Computed values

| crystal | case | theory | remark | result |
|---|---|---|---|---|
| clean iridium (111) surface | reaction HfCp(NMe2)3 → C11H22HfN3* + H* (by C-H scission; HfCp(NMe2)3 = (cyclopentadienyl)tris(dimethylamido)hafnium), 1.02 nm² cell | r²SCAN+rVV10 | this method missed its lab check on barriers; crowded by its periodic images; the adsorbed molecule has a nearly broken bond | energy barrier with respect to the adsorbed state 1.06 eV |
| product state of O-H* + Mo(PhEt)2 → O-Mo(PhEt)(PhEt·H)* on a-Al2O3 at 7.2 OH nm⁻² | reaction Mo(PhEt)(PhEt·H)* + H2 → MoH(PhEt)* + PhEt·H2, 2.22 nm² cell | r²SCAN+rVV10 | not checked against measurements; a lower path may exist; a spin crossing wasn't calculated; a structure isn't fully relaxed; an unconfirmed saddle; its electronic state is in doubt; one patch of a glass that a learned potential made; the saddle may be that of another motion; the slab has a lower form | energy barrier with respect to the adsorbed state 1.23 eV; ETS relative to the separated reactants 1.18 eV |
| amorphous HfO2 with 6.7 OH/nm² | reaction OH* + BuSH → SBu* + H2O (BuSH = butanethiol), 1.19 nm² cell | HSE06-D3(BJ)//r²SCAN+rVV10 | r2SCAN+rVV10 missed its lab check on barriers; one patch of a glass that a learned potential made | energy barrier with respect to the adsorbed state 0.64 eV; ETS relative to the separated reactants -0.62 eV |
| monoclinic ZrO2(-111), hydroxylated (4.5 bridging OH per nm²) | reaction O-H* + MoO2(acac)2 → O-MoO2(acac)* + Hacac (MoO2(acac)2 = bis(acetylacetonato)dioxomolybdenum), 1.33 nm² cell | rev-vdW-DF2//r²SCAN+rVV10 | r2SCAN+rVV10 missed its lab check on barriers; includes a rearrangement of the surface | energy barrier with respect to the adsorbed state 0.81 eV |
| Ru(0001) slab carrying a complete H adlayer in the fcc hollows | reaction RuCp2 → C10H9Ru* + H* (by C-H scission; RuCp2 = bis(cyclopentadienyl)ruthenium), 1.01 nm² cell | optB88-vdW//r²SCAN+rVV10 | r2SCAN+rVV10 missed its lab check on barriers | energy barrier with respect to the adsorbed state 1.59 eV; ETS relative to the separated reactants 0.92 eV |
| wurtzite CoO(0001) with 5.7 bridging OH per nm² (a model of cobalt's native oxide), carrying the product of O-H* + Mo(NMe2)4 → O-Mo(NMe2)3* + HNMe2 | reaction Mo(NMe2)3* + H2 → MoH(NMe2)2* + HNMe2, 1.40 nm² cell | r²SCAN+rVV10 | not checked against measurements; a higher saddle may lie on the way; the precursor's own reaction is doubtful; the reference surface relaxed to a lower form | energy barrier with respect to the adsorbed state 0.74 eV; ETS relative to the separated reactants 0.63 eV |
| Mo(110) + (2×1)-O(3-fold hollow) at θ = 1/2 | reaction HfCp(NMe2)3 → C11H22HfN3* + H* (by C-H scission, on the surface's metal atoms; HfCp(NMe2)3 = (cyclopentadienyl)tris(dimethylamido)hafnium), 1.12 nm² cell | optB88-vdW//r²SCAN+rVV10 | r2SCAN+rVV10 missed its lab check on barriers; a lower path may exist; crowded by its periodic images; other bonds change too | energy barrier with respect to the adsorbed state 0.73 eV |
| methylated amorphous SiO2 with 2.8 Si-CH3/nm² and 1.4 OH/nm² (model of SiOCH) | reaction O-H* + Cu(hfac)2 → O-Cu(hfac)* + Hhfac (Cu(hfac)2 = bis(hexafluoroacetylacetonato)copper), 2.90 nm² cell | r²SCAN+rVV10 | this method missed its lab check on barriers; one patch of a glass that a learned potential made; the slab may have a lower form | energy barrier with respect to the adsorbed state 1.28 eV; ETS relative to the separated reactants 0.00 eV |
| disordered RuO2 layer on Ru(0001), with 3.8 OH per nm² (a model of ruthenium's native oxide) | reaction C4H9S* + H2O → BuSH + OH* at a full inhibitor layer of butanethiol (bound by BuSH + OH* → C4H9S* + H2O; 3.8 per nm²), 1.57 nm² cell | r²SCAN+rVV10 | this method missed its lab check on layers' densities and losses; a higher saddle may lie on the way; a structure isn't fully relaxed; its electronic state is in doubt; one patch of a glass that a learned potential made | energy barrier with respect to the adsorbed state 1.97 eV |
| (0001)-oriented wurtzite ZnO with a hydroxyl-terminated surface carrying 5.6 bridged OH groups/nm² | reaction Mo(CO)6 → Mo(CO)5* + CO, 1.08 nm² cell | rev-vdW-DF2//r²SCAN+rVV10 | r2SCAN+rVV10 missed its lab check on barriers; the polar slab has an unscreened field | energy barrier with respect to the adsorbed state 0.90 eV; ETS relative to the separated reactants 0.58 eV |
| bare TiN(100) surface | reaction C6H4N3* + H2 → benzotriazole + H* at a full inhibitor layer of benzotriazole (bound by benzotriazole → C6H4N3* + ½ H2; 5.0 per nm²), 1.78 nm² cell | optB88-vdW//r²SCAN+rVV10 | r2SCAN+rVV10 missed its lab check on layers' densities and losses | energy barrier with respect to the adsorbed state 0.57 eV; ETS relative to the separated reactants 0.43 eV; reaction energy to the adsorbed products, relative to the separated reactants -0.06 eV; reaction energy to the fully separated products, referenced to the separated reactants 1.94 eV; energy required to desorb the gaseous product 2.01 eV |
| clean cobalt (0001) surface | reaction Mo(PhEt)2 → Mo(PhEt)* + PhEt* (Mo(PhEt)2 = bis(ethylbenzene)molybdenum), 1.47 nm² cell | r²SCAN+rVV10 | this method missed its lab check on barriers; from a constrained structure, not a true saddle; the adsorbed molecule has a nearly broken bond | energy barrier with respect to the adsorbed state 0.18 eV |
| Cu2O(100) with 5.6 bridging OH per nm² (a model of copper's native oxide) | reaction O-H* + hexyne → O-(hexyne·H)* (with one of the surface's O pulled off it and onto the C; hexyne = 3-hexyne), 1.43 nm² cell | r²SCAN+rVV10 | this method missed its lab check on barriers; a lower path may exist | energy barrier with respect to the adsorbed state 1.24 eV; ETS relative to the separated reactants 0.44 eV |
| clean copper (111) surface | reaction TiI4 → TiI3* + I*, 0.88 nm² cell | optB88-vdW//r²SCAN+rVV10 | r2SCAN+rVV10 missed its lab check on barriers | energy barrier with respect to the adsorbed state 0.16 eV; ETS relative to the separated reactants -2.04 eV |
| clean C54-TiSi2(001) | reaction Hf(MeCp)2Me(OMe) → C14H19HfO* + H* (by C-H scission; Hf(MeCp)2Me(OMe) = methoxo(methyl)bis(methylcyclopentadienyl)hafnium), 1.57 nm² cell | rev-vdW-DF2//r²SCAN+rVV10 | r2SCAN+rVV10 missed its lab check on barriers; a lower, reacted state exists; the saddle may be that of another motion; the slab has a lower form | energy barrier with respect to the adsorbed state 0.23 eV |
| amorphous TiO2 with 4.1 OH per nm², carrying the product of O-H* + Mo(cht)(CO)3 → O-Mo(CO)3(cht·H)* | reaction Mo(CO)3(cht·H)* + H2 → MoH(CO)3* + cht·H2, 1.46 nm² cell | r²SCAN+rVV10 | not checked against measurements; one patch of a glass that a learned potential made | energy barrier with respect to the adsorbed state 1.16 eV; ETS relative to the separated reactants 1.03 eV; reaction energy to the adsorbed products, relative to the separated reactants 0.04 eV; reaction energy to the fully separated products, referenced to the separated reactants 0.91 eV; ΔE, separated reactants → separated products, annealed surface 0.25 eV; energy required to desorb the gaseous product 0.87 eV |
| bare W(110) | reaction C5H14NSi* → CH2* + C4H12NSi* at a full inhibitor layer of (dimethylamino)trimethylsilane (bound by SiMe3(NMe2) → SiC5H14N* + ½ H2; 2.0 per nm²), 1.48 nm² cell | r²SCAN+rVV10 | this method missed its lab check on layers' densities and losses | activation barrier 0.15 eV |
| β-Si3N4(0001) with 6.0 OH and 6.0 NH per nm², carrying the product of Ru(chd)(CO)3 → Ru(chd)(CO)2* + CO | reaction Ru(chd)(CO)2* + H2 → Ru(chd)(CO)2(H2) (which leaves the surface), 1.50 nm² cell | HSE06-D3(BJ)//r²SCAN+rVV10 | not checked against measurements; the reference surface relaxed to a lower form; the slab has a lower form | energy barrier with respect to the adsorbed state 0.42 eV; ETS relative to the separated reactants 0.33 eV; reaction energy to the adsorbed products, relative to the separated reactants -0.33 eV; reaction energy to the fully separated products, referenced to the separated reactants 0.25 eV; energy required to desorb the gaseous product 0.59 eV |
| (2×1)-reconstructed Si(100) with each dimer capped by one NH2 and one H (NH2 groups all on the same side of the row) | reaction Si-H* + HfCp(NMe2)3 → Si-Hf(C5H5)(NMe2)2* + HNMe2 (HfCp(NMe2)3 = (cyclopentadienyl)tris(dimethylamido)hafnium), 1.18 nm² cell | HSE06-D3(BJ)//r²SCAN+rVV10 | r2SCAN+rVV10 missed its lab check on barriers; a lower path may exist | energy barrier with respect to the adsorbed state 0.79 eV; ETS relative to the separated reactants -0.03 eV |
| amorphous WO3 with 4.1 OH per nm² (a model of tungsten's native oxide), carrying the product of O-H* + RuCp2 → O-Ru(C5H5)* + CpH | reaction Ru(C5H5)* + H2 → RuH(C5H5)* + H* (with that H on an atom that held the fragment), 1.46 nm² cell | r²SCAN+rVV10 | not checked against measurements; one patch of a glass that a learned potential made; the path was followed in a higher electronic state; the precursor's own reaction is doubtful | energy barrier with respect to the adsorbed state 1.16 eV; ETS relative to the separated reactants 1.08 eV; reaction energy to the adsorbed products, relative to the separated reactants 0.83 eV |
| AlN(0001), with NH2 on three in four of the top Al atoms and NH3 on the rest, carrying the product of Ru(PhEt)(Et-chd) → Ru(PhEt)* + Et-chd | reaction Ru(PhEt)* + H2 → Ru(H2)* + PhEt (with the co-reactant's H-H bond parted), 1.00 nm² cell | optB88-vdW//r²SCAN+rVV10 | not checked against measurements; a higher saddle may lie on the way; a lower path may exist; includes a rearrangement of the surface; the polar slab has an unscreened field; the precursor's own reaction is doubtful | energy barrier with respect to the adsorbed state 0.86 eV |
| bare cubic TaN(100), distorted | reaction aniline → NHPh* + H* (by N-H scission, with the H going to the surface's N), 1.54 nm² cell | rev-vdW-DF2//r²SCAN+rVV10 | r2SCAN+rVV10 missed its lab check on barriers; a structure isn't fully relaxed; its electronic state is in doubt; the ideal slab's distortion is peculiar to this cell | energy barrier with respect to the adsorbed state 1.36 eV; ETS relative to the separated reactants -0.77 eV |
| 2×1 reconstruction of the Si0.5Ge0.5 (100) surface terminated with one hydrogen per dimerized atom | reaction Ge-H* + MoOCl4 → Ge-Cl* + MoHOCl3, 1.22 nm² cell | optB88-vdW//r²SCAN+rVV10 | r2SCAN+rVV10 missed its lab check on barriers; an electron probably moves on adsorption; one random arrangement of the alloy | energy barrier with respect to the adsorbed state 0.80 eV |
| amorphous Ta2O5 with 4.7 OH/nm² | reaction O-H* + Mo(MeCp)(CO)2(NO) → O-Mo(CO)2(NO)* + MeCpH (Mo(MeCp)(CO)2(NO) = dicarbonyl(methylcyclopentadienyl)(nitrosyl)molybdenum), 1.27 nm² cell | ωB97M-V//r²SCAN+rVV10 | r2SCAN+rVV10 missed its lab check on barriers; one patch of a glass that a learned potential made; the slab has a lower form | energy barrier with respect to the adsorbed state 1.73 eV; ETS relative to the separated reactants 0.25 eV |